DFT results

HfSnCl8 (P2, #3) by HSE06@PBE → theoretical band gap E_g 3.73 eV
wurtzite AlAs (P63mc), (10-10) surface, 3.5 Å film by r²SCAN → mean NN distance 2.384 Å, separation of the film's two opposite outermost atomic planes 1.656 Å, min. internuclear distance 2.384 Å